DFT results

Q: What does DFT (r2SCAN) give for a (11-26) slab of Ta₆C₃N (space group R3)?
A: The surface energy is 2.90 J/m².

Task: estimate the DFT (r2SCAN) result for a (010) slab of Cu₃TaTe₂Se₂ (space group Cmm2).
Answer: surface energy 0.57 J/m²

Q: What does DFT (r2SCAN) give for a (0001) slab of Mn₂Co₃Al (space group P-3m1)?
A: The surface energy is 2.73 J/m².

Q: What does DFT (r2SCAN) give for the (140) surface of Nd2Pt8Si (space group Amm2)?
A: The surface energy is 1.64 J/m².